DFT results

Σ43 (761)[-111] symmetric tilt grain boundary in fcc Ir / r2SCAN + Landauer transport (remark: this method missed its lab check; may not be converged) / specific resistance 0.427 fΩ m² / mean electron reflection probability 46.2 % / conductance per area from the Landauer formula 1.083 ×10¹⁵ S/m²